Simulation summary

Q: What does HSE06 hybrid DFT give for a (10-10) film of Pd2Ga2Al (about 11 Å thick (on the ordered crystal's own axes), with Sn for the outermost Ga)?
A: The density of electronic states g(E) within roughly 0.2 eV on either side of the Fermi level is 0.342 states/eV per atom.

Q: What does PET-OMAD-S (machine-learned potential) give for the (010) facet of Ag2GeSbS4 [Pmn21] (12.0 Å thick film)?
A: The surface energy per unit area is 0.18 J m-2.

Q: What does BEEF-vdW give for the neutral Mg vacancy (site 1 of 2) in Mg3Ga [R-3m] (supercell of 32 atoms)?
A: The density of electronic states g(E) within roughly 0.4 eV on either side of the Fermi level is 0.380 states/eV per atom.

Task: estimate the GGA-PBEsol result for the neutral Cl vacancy in Sb3O4Cl [P2/c] (supercell of 32 atoms) (remark: doubtful: the result may have an error that comes from the set-up or the analysis).
Answer: maximum local spin moment 0.035 μ_B

Q: What does r2SCAN meta-GGA give for a (110) film of MoO2 (about 10 Å thick)?
A: The electron work function is 5.40 eV.

Task: estimate the HSE03 result for the (010) facet of Ni3Te2Se4 [C2/m] (5.5 Å thick film).
Answer: electron work function 5.02 eV

Q: What does r2SCAN meta-GGA give for the (100) surface of Pb4CdTe5 [C2/m] (15.4 Å film)?
A: The calculated energy gap is 0.82 eV.

Task: estimate the r2SCAN meta-GGA result for Cd8S5SeTe2 [Pmm2].
Answer: E_form -0.71 eV atom⁻¹

Task: estimate the DFT-LDA result for the (110) facet of TiAgCuAl [P4mm] (6.0 Å thick film) (remark: doubtful: it includes the strain energy of another functional's geometry).
Answer: surface energy per unit area 1.95 J m-2

Q: What does GGA-PBEsol give for AgZn7Ga4 [P-3m1]?
A: The density of electronic states g(E) within roughly 0.4 eV on either side of the Fermi level is 0.306 states/eV per atom.

Task: estimate the MACE-MPA-0 (machine-learned potential) result for the (001) surface of V10Mn [C2/m] (4.9 Å film).
Answer: surface energy per unit area 2.86 J m-2

Task: estimate the GGA-PBEsol result for Ni substituting for Ir in LaIrAl2 [R3m] (1 in 16).
Answer: density of electronic states g(E) within roughly 0.4 eV on either side of the Fermi level 0.671 states/eV per atom